Crystal  Space group  Case  Functional  Remark  Result
Ru2Al3 intermetallic  I4/mmm, #139  Zr diffusion via vacancies, starting from Zr_Ru + V_Ru, lowest-energy pair with Zr moved to the Al site  optB86b-vdW on r²SCAN geometries  not checked against measurements; the host rearranges differently round the pair and the lone vacancy  E_b(solute–vacancy), with E_b > 0 for attraction 0.21 eV
monoclinic HfO2  P2_1/c, #14  Os-for-Hf substitution (Os_Hf), charge 0, spin 1, about C1 symmetry, nucleus: Os with 6 O at 1.94 to 2.17 Å, part of the defect and with the most spin  DD-PBE0 on HSE06 geometries  transition-metal guests' couplings missed their lab check; the orbital term is left out, and may be large; the isotropic part lacks core polarization  Os-189 anisotropic HFCC b (A∥ = a + 2b) -43.4 MHz
GaN (P63mc) with Cl on 1.39% of the N sites (6.1×10²⁰ cm⁻³)  -  periodic array of neutral dopants, at the undoped r2SCAN lattice, no spin-orbit coupling  r2SCAN  not checked against measurements  doping shift ΔE_v of the lowest-energy component of the split VB edge -0.387 eV; spectral weight (SW) of the lowest of the levels split from the top of the valence band 11 %; energy shift upon doping of the second-lowest component of the split valence band maximum -0.006 eV; spectral weight (SW) of the second lowest of the levels split from the top of the valence band 86 %
RhAl  Pm-3m  Ar trapped at a vacancy of Al, Ar next to 8 Rh and 6 Al  r2SCAN  not checked against measurements; the small cell strains the interstitial, raising its energy  E_b of interstitial Ar to the vacancy (no ZPE, E_b > 0 for attraction) 7.06 eV; ZPE-corrected binding energy of interstitial argon to the vacancy (positive for attraction) 7.07 eV
ZB GaAs  -  defect pair of a vacant As site and a Sn-for-Ga substitution (Va_As–Sn_Ga), spin state with total moment 0 μB for defect charge 0 and 1 μB for defect charge -1  r²SCAN + one-dimensional multiphonon theory with HSE06 coupling  the same atoms are lower as another defect; such values missed their lab check badly, and real capture can be far faster  direct multiphonon electron capture cross-section at room temperature, charge state 0 2.1e-16 cm²
diamond-cubic Ge  Fd-3m, #227  Fe at a substitutional site (Fe_Ge), at the measured lattice, charge -2, spin 2, about D2d symmetry, nucleus: Ge with 4 Ge at 2.45 Å, 7.99 Å from the atom with the most spin, mean of 8 alike  r²SCAN on HSE06 geometries  -  site spin magnetisation (Voronoi-cell integration) 0.008 electrons
pristine Pt(111)  -  surface Pt atom (bonded to 9 Pt, and to N of the adsorbate; 0.1 Å above the adsorbate-free surface's top heavy atom; one of 3 alike) beside the adsorbed product of the step NH2* → NH* + H* (earlier: NH2 is adsorbed alone), coverage = 0.94/nm2  r²SCAN+rVV10  the program warned about the relaxation's electronic state; the product may have lower forms  smallest bond length d(Pt–Pt) 2.71 Å; longest Pt–Pt bond length 2.97 Å; substrate–adsorbate bond distance d(Pt–N) 1.99 Å
β-Si3N4(0001) surface with 6.0 NH2/nm² and 6.0 NH/nm²  -  reaction N-SiH2(NHtBu)* + H → N-SiH2* + tBuNH2 (ligand's removal by a hydrogen atom; following N-H* + SiH2(NHtBu)2 → N-SiH2(NHtBu)* + tBuNH2; the grafted Si is bonded to one NH of the surface), in-plane supercell area of 1.50 nm²  r²SCAN+rVV10  not checked against measurements  net energy change from isolated reactants to isolated products -0.11 eV